Computed values

* ScAlSb$_{2}$ (space group #156), at p = 4 GPa: PBEsol volume per atom 30 Å³/atom
* ZrNb$_{2}$N$_{3}$ (space group #71), -1% (001) biaxial strain: r²SCAN volume per atom 11 Å³/atom